Simulation summary

According to r2SCAN+D3(BJ), HfS3 in P21/m has a lowest optical phonon at the zone centre (negative if imaginary) of 73.18 cm⁻¹. According to HISS, NiCu in #221 has a density of states within about 0.2 eV of the Fermi level of 0.536 states/eV per atom, a spin polarisation near the Fermi level of -62.09 % and a largest spin moment on one atom of 0.887 μB. At the r2SCAN meta-GGA level, MoGaSb in #107 shows a volume of 17.2 Å³ per atom. According to PBEsol0, Mg2GaBiO6 in #146 (-1.5% biaxial strain in the (10-10) plane) has a volume of 10.4 Å³ per atom. According to r2SCAN+rVV10, Pt3TeS2Se3 in Cm has a lattice constant a of 12.45 Å, a lattice constant b of 3.719 Å, a lattice constant c of 8.341 Å, a density of 8.811 g/cm³, a mean distance to the nearest neighbour of 2.473 Å and a β of the conventional cell of 98.40 °. At the HISS level, ordered Cd0.5Hg0.5Te in #31 (at 1 GPa) shows a computed smallest direct gap of 1.075 eV. At the WC level, PdAu3Zn4 in #123 shows a volume of 14.7 Å³ per atom. At the HSE06 hybrid DFT level, C15 TiCo2 in #227 (+1% biaxial strain in the (110) plane) shows a computed band gap of 0.00 eV. At the WC level, IrGe2 in P6/mmm shows a density of states within about 0.2 eV of the Fermi level of 0.837 states/eV per atom. At the DFT (PBEsol) level, PdInO2 in #166 (remark: without LO-TO splitting) shows a highest zone-center phonon frequency of 648 cm⁻¹. According to PET-OMAD-S (machine-learned potential), HfNb3Ti2N6 in #156 has an elastic constant C44 of 126.8 GPa, a Poisson's ratio (Hill average) of 0.273, a longitudinal speed of sound in a polycrystal of 7.317 km/s, a transverse speed of sound in a polycrystal of 4.088 km/s and an elastic Debye temperature of 624.5 K. According to HSE06 hybrid DFT, ZrRuFeGe in F-43m has a formation energy of -0.39 eV per atom. According to r2SCANh, CdSnZn2Te4 in #82 has a volume of 34.0 Å³ per atom. At the HSE06 hybrid DFT level, ordered Hg0.5Zn0.5Se in #31 shows a computed smallest direct gap of 0.862 eV. At the r2SCAN meta-GGA level, Hg3ZnSeTe3 in #160 shows a formation energy of -0.28 eV per atom. According to PET-OMat-S (machine-learned potential), YInSc2Te2 in #99 (+0.8% biaxial strain in the (001) plane) has an energy relative to the unstrained cell of 1.111 meV/atom and a mean in-plane stress, positive in tension of 0.792 GPa.